{"compound": "(Mg, Si) co-doped layered hexagonal Al0.67Sc0.33N with 8.33% Mg and 8.33% Si on the cation sites, layers held flat", "system": "zero stress, one Al24Sc16Si4Mg4N48 special quasirandom structure (SQS)", "method": "r2SCAN+rVV10", "mean Bader charge on Al atoms [e]": 2.51, "mean Bader charge on Sc atoms [e]": 1.88, "mean Bader charge on Si atoms [e]": 3.10, "mean Bader charge on Mg atoms [e]": 1.70, "mean Bader charge on N atoms [e]": -2.28}
{"compound": "clean GaP(110)", "system": "etch step *GaF2 + F2(g) → *GaF2-F + F (on 1 P), where F is shared with Ga (F2 splitting its F-F bond; once the site has reacted with 2 F2), in-plane cell area of 1.25 nm²", "method": "r2SCAN+rVV10", "remark": "a surface atom is also pulled from its site", "change Δp in the outward component of the cell's electric dipole moment from the starting surface to the final state with products adsorbed [e Å]": -0.02}
{"compound": "CH3CCHCCH2* dissociation into CH2CCHC* and CH3* on the Co/Si-terminated CoSi2(110) surface", "method": "optB88-vdW//rev-vdW-DF2", "remark": "not checked against measurements", "energy of reaction with all species adsorbed separately [eV]": 0.84}
{"compound": "amorphous HfO2 surface with OH at an areal density of 6.7 nm⁻²", "system": "I atom (bonded to Ti; accepting 2 H bonds from O; one of 3 alike) of intact adsorbed TiI4, adsorption density 0.84 nm⁻²", "method": "PBEsol ΔSCF on r2SCAN+rVV10 geometries", "remark": "its lab check passed, but had no case like this; one small patch, and a learned potential made the glass", "BE(I 3d5/2) relative to E_vac of the surface prior to adsorption (single-line experimental calibration) [eV]": 623.60}
{"compound": "rhombohedral LaAlO3", "space_group": "R-3c", "system": "Cu on Al's site, net spin 0 μB at charge +2 and 1 μB at charge +1", "method": "HSE06", "remark": "the spin is unsure; a lower electronic state was found; such energies were too low in their lab check", "vertical optical emission energy, conduction band to defect, charge +2 before capture [eV]": 4.47, "vertical photoionisation energy for hole release from charge state +2 [eV]": 1.00}
{"compound": "amorphous In-Ga-Zn oxide (In:Ga:Zn = 2:1:3)", "system": "Zn atom (bonded to 4 O; 3.11 Å from the defect) at interstitial H (charge +1; as a hydroxyl; nearest metals In at 2.5 Å, In at 2.7 Å, In at 2.8 Å, Zn at 2.9 Å and Zn at 3.1 Å)", "method": "HSE06 on r2SCAN geometries", "remark": "such values missed their lab check; a learned potential made the glass", "⁶⁷Zn C_Q [MHz]": 17.7}
{"compound": "W/o-ZrO2/W stack in short circuit ((001)-oriented Pca2_1 film, (110)-oriented metal)", "system": "8 cation planes thick, bcc W strained to fit the film, abrupt single-domain model, polarization counted from cubic fluorite, with 1/2 H added for each outermost cation at its top interface, polarized away from the top interface", "method": "TASK on r2SCAN+rVV10 geometries", "remark": "not checked against measurements", "shift in the top-electrode electron injection barrier, referenced to the stoichiometric interface [eV]": -0.03}
{"compound": "non-crystalline In-Zn oxide of metal composition In:Zn = 5:1", "system": "In atom (bonded to 5 O at 2.00 to 2.47 Å), melt-quench model no. 5, without defects", "method": "r2SCAN", "remark": "such values missed their lab check, which had only other elements; a learned potential made the glass", "indium-115 quadrupolar coupling C_Q [MHz]": 255, "EFG tensor asymmetry": 0.64}